When a neutral aluminum-site vacancy (next to 1 P and 3 Sb) in ordered In0.25Al0.75P0.75Sb0.25 (R3m, no. 160) (calculated in a cell of 32 atoms) is calculated with r2SCAN+rVV10 (remark: doubtful), the total spin magnetic moment of the cell is 1.074 μB. We ran r2SCAN meta-GGA on cobalt replacing copper in delafossite CuO2Y (R-3m, no. 166) (sublattice concentration 1/7) and found that its total spin magnetic moment of the cell is 2 μB and its highest spin moment of any atom is 1.854 μB. When rhenium replacing lead in altaite (lead monotelluride) (3.7% Re doping) is calculated with DFT (PBEsol) (remark: doubtful: the moment doesn't fit the electron count, so bands are partly filled on this k-mesh), the total spin magnetic moment of the cell is 1.881 μB and the highest spin moment of any atom is 1.069 μB. When a neutral oxygen-site vacancy (6-fold site) in BaLa2MgO5 (Immm, no. 71) (calculated in a cell of 45 atoms) is calculated with r2SCAN+D3(BJ)-ATM, the total spin magnetic moment of the cell is 0.000 μB and the highest spin moment of any atom is 0.000 μB. When sulfur replacing chlorine (site 2 of 2) in ordered CsCl0.75Br0.25 (Cmmm, no. 65) (sublattice concentration 1/12) is calculated with WC, the total spin magnetic moment of the cell is 1 μB and the highest spin moment of any atom is 0.943 μB. When phosphorus replacing germanium in half-Heusler CoGeV (sublattice concentration 1/8) is calculated with DFT (PBEsol) (remark: doubtful), the total spin magnetic moment of the cell is 0.205 μB and the highest spin moment of any atom is 0.067 μB. When phosphorus replacing oxygen (4-fold site) in Ba3MoO6 (C2/m, no. 12) (sublattice concentration 1/18) is calculated with WC, the total spin magnetic moment of the cell is 1 μB and the highest spin moment of any atom is 0.582 μB. We ran r2SCAN meta-GGA on F substituting for O (site 2 of 3) in RbTaP2O8 (C2/m) (1 in 24) and found that its total spin magnetic moment of the cell is 1 μB and its highest spin moment of any atom is 0.203 μB. When indium replacing silicon in BaO8Si2U (Cmcm, no. 63) (sublattice concentration 1/4) is calculated with DFT (PBEsol), the total spin magnetic moment of the cell is 0.953 μB and the highest spin moment of any atom is 0.160 μB. We ran DFT (PBEsol) on aluminum replacing cadmium in CdK2Sn (Cmcm, no. 63) (sublattice concentration 1/8) (remark: doubtful) and found that its total spin magnetic moment of the cell is 0.248 μB and its highest spin moment of any atom is 0.013 μB. When a neutral iron interstitial in FeNa2Se2 (Ibam, no. 72) (calculated in a cell of 30 atoms) is calculated with vdW-DF2 (remark: not the ground state), the total spin magnetic moment of the cell is 26 μB and the highest spin moment of any atom is 3.324 μB. When cobalt replacing copper in Ag2CuSe4Sn (I-4, no. 82) (sublattice concentration 1/4) is calculated with HSE06 hybrid DFT, the total spin magnetic moment of the cell is 2.36 μB and the highest spin moment of any atom is 2.526 μB. When a neutral copper interstitial in Ni3O6Pt (R3, no. 146) (calculated in a cell of 40 atoms) is calculated with DFT (PBEsol) (remark: doubtful: the cell isn't fully relaxed), the total spin magnetic moment of the cell is 1 μB and the highest spin moment of any atom is 1.214 μB. When aluminum replacing manganese in defect chalcopyrite manganese selenogallate (sublattice concentration 1/5) is calculated with DFT (PBEsol), the total spin magnetic moment of the cell is 19.07 μB and the highest spin moment of any atom is 4.040 μB. We ran DFT (PBEsol) on a neutral oxygen-site vacancy (6-fold site) in barium metatantalate (P4/mmm, no. 123) (calculated in a cell of 36 atoms) (remark: doubtful: the moment doesn't fit the electron count, so bands are partly filled on this k-mesh) and found that its total spin magnetic moment of the cell is 1.434 μB and its highest spin moment of any atom is 0.043 μB. When a neutral Cl-on-N antisite in RbNiC2N2Cl (I4/mmm) (28-atom cell) is calculated with r2SCAN+rVV10, the total spin magnetic moment of the cell is 4 μB and the highest spin moment of any atom is 1.629 μB. We ran DFT (PBEsol) on bismuth replacing zirconium in monoclinic zirconium(IV) oxide (P21/c, no. 14) (sublattice concentration 1/16) and found that its total spin magnetic moment of the cell is 1 μB and its highest spin moment of any atom is 0.146 μB. We ran WC on cobalt replacing gold (site 2 of 2) in cesium tetrafluoroaurate(III) (C2/m, no. 12) (sublattice concentration 1/4) and found that its total spin magnetic moment of the cell is 2 μB and its highest spin moment of any atom is 1.726 μB. We ran r2SCAN meta-GGA on a neutral fluorine-site vacancy in CaF6Rb2Zn (Fm-3m, no. 225) (calculated in a cell of 40 atoms) and found that its total spin magnetic moment of the cell is 1 μB and its highest spin moment of any atom is 0.113 μB. We ran optB88-vdW on a neutral Cs vacancy in cubic CsCdCl3 (Pm-3m) (40-atom cell) (remark: doubtful: the moment doesn't fit the electron count, so bands are partly filled on this k-mesh) and found that its total spin magnetic moment of the cell is 0.803 μB and its highest spin moment of any atom is 0.032 μB. We ran r2SCAN-L on phosphorus replacing oxygen (site 4 of 8) in ordered Hf0.75Ti0.25O2 (Pm, no. 6) (sublattice concentration 1/32) and found that its total spin magnetic moment of the cell is 1 μB and its highest spin moment of any atom is 0.406 μB. When mercury replacing silver in AgS2Y (P2/m, no. 10) (sublattice concentration 1/8) is calculated with r2SCAN meta-GGA (remark: doubtful), the total spin magnetic moment of the cell is 0.923 μB. We ran r2SCAN meta-GGA on antimony replacing silicon in BaCa2MgO8Si2 (P-3, no. 147) (sublattice concentration 1/6) and found that its total spin magnetic moment of the cell is 1 μB and its highest spin moment of any atom is 0.253 μB. When indium replacing germanium in cristobalite-type germanium(IV) oxide (P41212, no. 92) (sublattice concentration 1/8) is calculated with Hartree-Fock, the total spin magnetic moment of the cell is 1 μB and the highest spin moment of any atom is 0.560 μB.